Calculated properties

When moganite (SiO2) (space group C2/c) (-1.6% biaxial strain in the (010) plane) is calculated with MACE-MPA-0 (machine-learned potential), the ΔE vs. the undeformed cell is 1.810 meV/atom and the average in-plane normal stress (+ tensile, − compressive) is -1.334 GPa.